Calculated properties

crystal & system & theory & remark & result \\
\hline
Cl/Cu(110) at a coverage of 8.4 atoms/nm² & recoil ejection of Cl from the surface, chlorine at the very top of the slab, attached through 2 Cl–Cu bonds, recoiling perpendicularly outward, 0 K, 0.72 nm² cell & r2SCAN molecular dynamics & not checked against measurements & est. post-escape outward K.E. of Cl (recoil energy 4.011 eV) 0.15 eV; est. post-escape outward K.E. of Cl (recoil energy 5.199 eV) 1.45 eV \\
Si(100)-(2×1), with one OH and one H on each dimer, and every OH on the same side of the row, then modified (OH replaced by Cl: 2.5 per nm²) & recoil ejection of Cl from the surface, kick along the outward normal to the Cl atom, which has 1 Cl-Si bond to the surface and lies 0.16 Å below the highest atom, 1.18 nm² cell at 0 K & r2SCAN molecular dynamics & not checked against measurements & est. post-escape outward K.E. of Cl (recoil energy 5.048 eV) 0.14 eV; est. post-escape outward K.E. of Cl (recoil energy 6.057 eV) 1.38 eV \\
chlorinated monoclinic HfO2(-111), with 2.3 terminal Cl and 6.9 bridging Cl per nm² & recoil ejection of Cl from the surface, T = 0 K, cell area A = 1.31 nm², outward recoil ⊥ surface, outermost Cl bound to 1 surface Hf & r2SCAN molecular dynamics & not checked against measurements; the fragment may still share charge with the slab where its flight was stopped & est. post-escape outward K.E. of Cl (recoil energy 5.187 eV) 0.01 eV \\